Calculated properties

Calculations on KH4ClF4 in I-42m (gap: G0W0) with the Bethe-Salpeter equation (on r2SCAN's bands) yield a BSE binding energy of the lowest singlet exciton of 1.937 eV, an energy of the first bright exciton relative to the lowest singlet exciton of 0.000 meV, an energy difference ΔE between the first non-dark singlet state and the lowest singlet state of 0.000 meV, a first bright exciton's total oscillator strength of 0.79 per nm³, a f$_{osc}$ (first bright exciton, optimal polarization) of 2.4 per nm³ and an E(S$_1$) − E(T$_1$) of 273.9 meV.